Simulation summary

With DFT-PBE, we obtain for tetragonal AgInS$_2$ (P4$_2$/m) a ρ of 3.23 g/cm^3, a decomposition energy (negative if stable) of 70 meV per atom and a cohesive energy per atom of 3.11 eV per atom. Experimentally, AgInS2 (chalcopyrite, I-42d) has a density of 5 g/cm³ (low-temperature form).